First-principles data

DFT-r2SCAN gives monoclinic O4 P1 Rb1 Zn1 [P2_1, monoclinic] a frequency of the highest polar LO mode of 1142 1/cm.